Computed values

compound, symmetry, system, method, remark, result
alpha-Al₂O₃, -, "germanium replacing aluminum, charge -2, spin 1/2, about C3 symmetry, nucleus: Al with 6 O at 1.86 to 1.97 Å, 3.21 Å from the atom with the most spin", HSE06 hybrid DFT, this charge is never the stable one; the isotropic part lacks core polarization, a_iso(²⁷Al) -3.71 MHz; ²⁷Al dipolar hyperfine coupling b (A∥ = a_iso + 2b) 0.55 MHz
H interstitial defect in a low-density amorphous InGaZnO₄ network (5.24 g cm⁻³), -, "168-atom sample no. 2, Fermi level at the conduction band minimum, against ½H2", DD-PBE0, "a learned potential made the glass; the activation energy is too high, to judge by measurements", "formation plus migration energy for long-range diffusion, from the lowest-energy site, charge state +1 0.89 eV"
bare Ru(0001) surface, -, "butanal adsorbed, 1.01 nm² cell", transition-state theory on rev-vdW-DF2//r2SCAN+rVV10, this method missed its lab check on desorption, activation energy for molecular desorption from the Arrhenius equation at 250 °C 1.35 eV; log10 of the rate coefficient for molecular desorption in s⁻¹ at 150 °C 2.2; log10 of the rate coefficient for molecular desorption in s⁻¹ at 250 °C 5.3; log10 of the rate coefficient for molecular desorption in s⁻¹ at 350 °C 7.4; log10 of the rate coefficient for molecular desorption in s⁻¹ at 450 °C 8.8
alpha-quartz SiO2, P3221, "C on O's site, net spin 1 μB at charge +1 and 2 μB at charge 0, in a metastable form at charge +1", HISS, one charge is never the lowest (negative U); this method missed its lab check, (+/0) defect level above the top of the valence band 1.97 eV; (+/0) defect level below the bottom of the conduction band 7.00 eV
"atomic Cl adsorbed on Si(111), with one F on each top Si atom", -, coverage 0.87 per nm², rev-vdW-DF2//r2SCAN+rVV10, not checked against measurements; an idealized termination; a bond of the surface opens, "adsorbate binding energy Eb (more negative = stronger binding) -1.67 eV; adsorption energy per half Cl₂ molecule consumed, free Cl₂ as reference -0.26 eV"
Al, "Fm3̄m, No. 225", "in shear on (111) along [1-10], other stresses relaxed", r2SCAN meta-GGA, -, lowest Christoffel eigenvalue ρv² over all propagation directions at 10.5% shear strain 17.0 GPa; lowest Christoffel eigenvalue ρv² over all propagation directions at 14% shear strain 9.4 GPa
o-HfO₂, "Pca2₁, No. 29", "hydrogen interstitial next to the hydrogen interstitial, in its lowest form at each charge", r2SCAN meta-GGA, not checked against measurements, "(0/2−) defect level above the top of the valence band 3.28 eV; dε(0/-2)/dP, referenced to the VBM 4 meV/GPa; pressure coefficient of EC − ε(0/-2) 7 meV/GPa"
Ta3N5, Cmcm, interstitial Cu, r2SCAN meta-GGA, -, "d_min(Cu–N), q = +3 1.90 Å; d_min(Cu–N), q = +2 1.91 Å"